Computed values

compound & symmetry & case & theory & remark & isotropic ³¹P hyperfine coupling constant [MHz] & axial hyperfine parameter b of phosphorus-31 (with A∥ = a + 2b) [MHz] \\
\hline
zinc-blende InP & F-43m, cubic & P_In–P_In center, charge +1, spin 1/2, about C1 symmetry, nucleus: P with 3 P at 2.24 to 2.27 Å, part of the defect, 5.02 Å from the atom with the most spin & DFT-HSE06 & this charge is never the stable one; the isotropic part lacks core polarization & -10.6 & 1.23 \\